DFT results

tetragonal LaSc<sub>5</sub>Rh<sub>4</sub> (space group P4/mmm) | PET-OMat-S (machine-learned potential) (remark: without LO-TO splitting) | top zone-centre optical mode: 327 1/cm
tetragonal Ti<sub>5</sub>GaSb<sub>2</sub> (space group I4/mcm) | PET-OMat-S (machine-learned potential) (remark: without LO-TO splitting) | top zone-centre optical mode: 317 1/cm
orthorhombic CaZnSn (space group Pnma) | MACE-MPA-0 (machine-learned potential) (remark: without LO-TO splitting) | top zone-centre optical mode: 185 1/cm
Ti4IrCo (space group P4/mmm) | DFT-PBEsol (remark: without LO-TO splitting) | top zone-centre optical mode: 347 1/cm
hexagonal ScAgGa (space group P-62m) | MACE-MPA-0 (machine-learned potential) (remark: without LO-TO splitting) | top zone-centre optical mode: 197 1/cm
tetragonal VRu<sub>3</sub>Si<sub>2</sub> (space group P4/mmm) | DFT-PBEsol (remark: without LO-TO splitting) | top zone-centre optical mode: 431 1/cm
rhombohedral BaPtAl<sub>2</sub> (space group R3m) | SevenNet-0 (machine-learned potential) (remark: without LO-TO splitting) | top zone-centre optical mode: 366 1/cm
orthorhombic ZrGeSSe<sub>3</sub> (space group Cmc2<sub>1</sub>) | PET-OMat-S+D3(BJ) (machine-learned potential) (remark: without LO-TO splitting) | top zone-centre optical mode: 395 1/cm
WPtNi2 (space group I-4m2) | MACE-MPA-0 (machine-learned potential) (remark: without LO-TO splitting) | top zone-centre optical mode: 234 1/cm
monoclinic Au<sub>3</sub>Sn<sub>2</sub>Sb<sub>2</sub> (space group C2/m) | SevenNet-0 (machine-learned potential) (remark: without LO-TO splitting) | top zone-centre optical mode: 131 1/cm
tetragonal Mg<sub>3</sub>Pd<sub>2</sub>In (space group P4/mmm) | DFT-PBEsol (remark: without LO-TO splitting) | top zone-centre optical mode: 286 1/cm
MgRu2Sn2 (space group P4/mbm) | MACE-MPA-0 (machine-learned potential) (remark: without LO-TO splitting) | top zone-centre optical mode: 214 1/cm
Co2AlSi (space group Fm-3m) | DFT-PBEsol (remark: without LO-TO splitting) | top zone-centre optical mode: 372 1/cm
orthorhombic Cu<sub>2</sub>SiSSe<sub>2</sub> (space group Cmc2<sub>1</sub>) | MACE-MPA-0 (machine-learned potential) (remark: without LO-TO splitting) | top zone-centre optical mode: 402 1/cm
Y3Sc2AlN6 (space group C2/m) | DFT-PBEsol (remark: without LO-TO splitting) | top zone-centre optical mode: 607 1/cm
orthorhombic SrSn<sub>5</sub> (space group Immm) | PET-MAD-S 1.6 (machine-learned potential) (remark: without LO-TO splitting) | top zone-centre optical mode: 142 1/cm
rhombohedral ZrV<sub>3</sub>C<sub>4</sub> (space group R-3m) | DFT-PBEsol (remark: without LO-TO splitting) | top zone-centre optical mode: 717 1/cm
orthorhombic Zr<sub>2</sub>ZnIn (space group Pmmm) | PET-OMAD-S (machine-learned potential) (remark: without LO-TO splitting) | top zone-centre optical mode: 197 1/cm
orthorhombic Pd<sub>5</sub>Sn<sub>2</sub> (space group Ibam) | PET-OMAD-S (machine-learned potential) (remark: without LO-TO splitting) | top zone-centre optical mode: 227 1/cm
Ta5Rh (space group P4/mmm) | DFT-PBEsol (remark: without LO-TO splitting) | top zone-centre optical mode: 187 1/cm
tetragonal Fe<sub>5</sub>Co<sub>4</sub>Pd (space group P4/m) | DFT-PBEsol (remark: without LO-TO splitting) | top zone-centre optical mode: 286 1/cm
hexagonal Y<sub>3</sub>NiIn<sub>3</sub>Sn<sub>2</sub> (space group P-62m) | SevenNet-0 (machine-learned potential) (remark: without LO-TO splitting) | top zone-centre optical mode: 133 1/cm
tetragonal AuSnSb<sub>2</sub> (space group I-42d) | DFT-PBEsol (remark: without LO-TO splitting) | top zone-centre optical mode: 169 1/cm
monoclinic KGeF<sub>3</sub> (space group P2<sub>1</sub>/m) | DFT-PBEsol (remark: without LO-TO splitting) | top zone-centre optical mode: 545 1/cm
Zr4Co (space group Ibam) | DFT-PBEsol (remark: without LO-TO splitting) | top zone-centre optical mode: 204 1/cm
tetragonal Fe<sub>3</sub>Pt (space group I4/mmm) | MEAM (force field) (remark: without LO-TO splitting) | top zone-centre optical mode: 232 1/cm
monoclinic CsRbSb2S4 (space group C2) | PET-OMat-S+D3(BJ) (machine-learned potential) (remark: without LO-TO splitting) | top zone-centre optical mode: 332 1/cm
trigonal LaNiO<sub>6</sub>I (space group P312) | DFT-PBEsol (remark: without LO-TO splitting) | top zone-centre optical mode: 674 1/cm
Ca2Rh (space group I4/mcm) | PET-OMat-S (machine-learned potential) (remark: without LO-TO splitting) | top zone-centre optical mode: 211 1/cm
tetragonal NiAg<sub>2</sub>Cu<sub>4</sub> (space group I4mm) | DFT-PBEsol (remark: without LO-TO splitting) | top zone-centre optical mode: 261 1/cm
monoclinic Ag<sub>2</sub>Cu<sub>2</sub>TeO<sub>6</sub> (space group C2/m) | DFT-PBEsol (remark: not the ground state; without LO-TO splitting) | top zone-centre optical mode: 612 1/cm
Zr2MnRh (space group P4/mmm) | MACE-MPA-0 (machine-learned potential) (remark: without LO-TO splitting) | top zone-centre optical mode: 211 1/cm